Simulation summary

With r²SCAN with HSE06 band edges, we obtain for Al_Hf in hafnium oxysulfide in P213, cubic (remark: further charges may be stable) a ZPL position for electron capture by a center of charge 0 of 3.19 eV, a reorganisation energy λ for electron capture by a centre of charge 0 of 0.79 eV, a mean phonon energy Eph for capture of an electron by the 0 charge state of 40 meV, a lower bound on the Huang–Rhys factor S for electron capture in charge state 0 of 19.8, a classical activation energy for non-radiative electron capture by a centre of charge 0 of 1.82 eV and a luminescence band maximum for radiative capture of an electron by the defect with charge 0 of 2.40 eV.

With r2SCAN meta-GGA, we obtain for a self-trapped hole in Al2CS in I-42d (remark: no self-trapped carrier was found) a polaron self-trapping energy of 0.00 eV.

With r²SCAN with HSE06 band edges, we obtain for Ge_i in chalcopyrite magnesium germanium phosphide an unpaired-spin count for q = +2 of 0.00, an unpaired-spin count for q = +1 of 1 and an unpaired-spin count for q = 0 of 0.00.

Calculations on Tl2AgSrBr5 in Cmc21, orthorhombic with r²SCAN+rVV10 yield a NN Ag–Br separation of 2.61 Å, a NN Sr–Br separation of 3.01 Å and a NN Tl–Br separation of 3.24 Å.